Simulation summary

Mg3Te2Se in Cc, O interstitial (O(i)) by r2SCAN+rVV10 => binding energy of one added O atom 1.29 eV, volume that one added O atom takes up 3.1 Å³, change of the cell's net moment with one O atom added 0.00 μB
LiLa2FeO6 in R-3, interstitial O (O(i)) by r2SCAN+U => binding energy of one added O atom -1.48 eV, volume that one added O atom takes up 15.8 Å³, change of the cell's net moment with one O atom added 0.00 μB, size of the change of volume on adding one O atom 15.76 Å³